Computed values

Q: What does DFT (r2SCAN) give for a Zr dopant on a Ga site in α-gallium oxide (in the q = +1 charge state)?
A: The displacement of Zr from the lattice site is 0.06 Å.

Q: What does DFT (r2SCAN) give for a Zr dopant on an Al site in cubic aluminum phosphide (in the q = +1 charge state)?
A: The displacement of Zr from the lattice site is 0.01 Å.

Q: What does DFT (r2SCAN) give for a Zr dopant on an In site in rhombohedral indium gallium zinc oxide (No. 160) (ordered cell, defect charge +1)?
A: The displacement of Zr from the lattice site is 0.21 Å.

Q: What does DFT (r2SCAN) give for a Zr dopant on a Ga site in zinc-blende gallium arsenide (No. 216) (in the q = +1 charge state)?
A: The displacement of Zr from the lattice site is 0.00 Å.

Task: estimate the DFT (r2SCAN) result for a Zr dopant on an In site in zinc-blende indium arsenide (No. 216) (in the q = +1 charge state).
Answer: displacement of Zr from the lattice site 0.00 Å